Simulation summary

formula  space group  theory  result
rhombohedral tantalum(IV) selenide (TaSe2)  #166  r2SCAN+rVV10  interband ε2 (0.5 eV) 11; interband ε2 (0.75 eV) 13; interband ε2 (1 eV) 15; interband ε2 (1.25 eV) 14; interband ε2 (1.5 eV) 10; interband ε2 (2 eV) 4.0
orthorhombic Sc2PdPt2Zn  #72  r²SCAN  interband ε2 (3 eV) 14; interband ε2 (5 eV) 8.2
monoclinic La6C2NSe3  #12  r²SCAN  interband ε2 (3 eV) 4.8; interband ε2 (5 eV) 7.7
Ca8Rh3Au2  Cmmm  r²SCAN  interband ε2 (0.5 eV) 60; interband ε2 (0.75 eV) 39; interband ε2 (1 eV) 33; interband ε2 (1.25 eV) 31; interband ε2 (1.5 eV) 25; interband ε2 (2 eV) 13
tetragonal Y3MgIr2  #123  r²SCAN  interband ε2 (0.5 eV) 91; interband ε2 (0.75 eV) 39; interband ε2 (1 eV) 30; interband ε2 (1.25 eV) 21; interband ε2 (1.5 eV) 14; interband ε2 (2 eV) 9.6
orthorhombic LaY2Au6  #71  r²SCAN  interband ε2 (3 eV) 9.3; interband ε2 (5 eV) 7.0
orthorhombic Sr2Al3  #43  r²SCAN  interband ε2 (3 eV) 9.5; interband ε2 (5 eV) 4.2
monoclinic Zr5TaN6  #12  r²SCAN  interband ε2 (0.5 eV) 53; interband ε2 (0.75 eV) 15; interband ε2 (1 eV) 6.5; interband ε2 (1.25 eV) 3.4; interband ε2 (1.5 eV) 2.0; interband ε2 (2 eV) 1.3
tetragonal Sr5Au3  #140  r²SCAN  interband ε2 (3 eV) 1.4; interband ε2 (5 eV) 4.6
tetragonal ScNbNi4Al2  #123  r²SCAN  interband ε2 (0.5 eV) 54; interband ε2 (0.75 eV) 43; interband ε2 (1 eV) 23; interband ε2 (1.25 eV) 16; interband ε2 (1.5 eV) 13; interband ε2 (2 eV) 15
monoclinic Y3Cu2Au4  #12  r²SCAN  interband ε2 (3 eV) 7.3; interband ε2 (5 eV) 5.6
tetragonal CaFeRhC2  #119  r²SCAN  interband ε2 (3 eV) 8.9; interband ε2 (5 eV) 8.5
SrCuGe  Imm2  r²SCAN  interband ε2 (0.5 eV) 17; interband ε2 (0.75 eV) 15; interband ε2 (1 eV) 8.7; interband ε2 (1.25 eV) 12; interband ε2 (1.5 eV) 13; interband ε2 (2 eV) 16
NaCl-type thulium monosulphide  -  r²SCAN  interband ε2 (3 eV) 1.4; interband ε2 (5 eV) 2.5
Ag2TeSe  Cm  r2SCAN+rVV10  interband ε2 (0.5 eV) 9.4; interband ε2 (0.75 eV) 5.4; interband ε2 (1 eV) 5.4; interband ε2 (1.25 eV) 5.8; interband ε2 (1.5 eV) 6.7; interband ε2 (2 eV) 7.2
hcp elemental magnesium  -  r²SCAN  interband ε2 (3 eV) 2.0; interband ε2 (5 eV) 0.35